Simulation summary

Q: What does r²SCAN give for Ca3Cd2As4 (C2/m)?
A: The enthalpy of formation is -0.95 eV/atom.

Q: What does SCAN give for Al2NP (Pmma) (remark: doubtful: it includes the strain energy of another functional's geometry)?
A: The enthalpy of formation is -0.75 eV/atom.

Task: estimate the PET-MAD-S 1.6 (machine-learned potential) result for Ba2Au2HfS5 (C2/m).
Answer: enthalpy of formation -1.52 eV/atom

Task: estimate the HSE result for Mg4CdHgSe6 (P1).
Answer: enthalpy of formation -1.12 eV/atom

Task: estimate the r²SCAN result for Fe6TlSn (P4/mmm) (remark: doubtful: it includes the strain energy of another functional's geometry).
Answer: enthalpy of formation 0.30 eV/atom

Task: estimate the PET-OMat-S (machine-learned potential) result for IrAg2Ni (I4/mmm).
Answer: enthalpy of formation 0.45 eV/atom

Q: What does SevenNet-0 (machine-learned potential) give for TiWNiCu (Pm) (remark: doubtful: it relaxed to a cell whose proportions differ from the given one's by over 8%)?
A: The enthalpy of formation is -0.16 eV/atom.

Q: What does r²SCAN give for ZrMoW (Imma)?
A: The enthalpy of formation is -0.14 eV/atom.